{"formula": "ScCuAu", "sg": "Cmcm", "case": "(001) surface", "xc": "r2SCAN+rVV10", "surface energy σ [J/m²]": 1.70}